Crystal  Symmetry  Theory  Energy of formation [eV per atom]  experiment
monoclinic Cd<sub>2</sub>Zn<sub>2</sub>Te<sub>3</sub>Se  C2  HSEsol  -0.61  -
delafossite LuAgO<sub>2</sub>  -  r2SCAN+rVV10  -2.50  -
monoclinic Ca<sub>3</sub>NiSn<sub>3</sub>  C2/m  r2SCAN+rVV10  -0.66  -
Tb2O3  C2/m  r²SCAN  -3.85  Tb2O3 (Ia-3): formation enthalpy -3.87 eV/atom
tetragonal CaTiO3  I4/mcm  r²SCAN  -3.44  CaTiO3 (α): formation enthalpy -1658.5 kJ/mol (298 K)
orthorhombic Sc<sub>2</sub>Co<sub>2</sub>Al  Immm  r²SCAN  -0.37  -
cubic HfCu<sub>4</sub>Cd  F-43m  r²SCAN  -0.15  -
tetragonal BaPr<sub>2</sub>PdO<sub>5</sub>  P4/mbm  r²SCAN  -2.85  -
monoclinic Hf<sub>3</sub>ZrN<sub>2</sub>  Pm  r²SCAN  -1.38  -
rhombohedral TiVO<sub>3</sub>  R-3  r²SCAN  -2.99  -
monoclinic Ba<sub>5</sub>Si<sub>8</sub>O<sub>21</sub>  Cc  r²SCAN  -3.19  -
orthorhombic SrZrSe<sub>3</sub>  Pnma  r²SCAN  -1.89  -